First-principles data

| Crystal | System | Theory | Remark | Mean Bader charge of H2O bound to no cations (at the face with the higher vacuum level) [e] |
|---|---|---|---|---|
| freestanding TiO$_{2}$ thin film with (110) surfaces and 4 cation layers derived from the orthorhombic α-PbO$_{2}$-type structure (Pbcn) | indexed on a 4.5 × 5.5 × 4.9 Å cell, with 3 H2O taken up on each face per 35 Å² cell | r2SCAN+rVV10 | not checked against measurements; some molecules are loosely bound and turn easily; sensitive to the arrangement of H | 0.01 |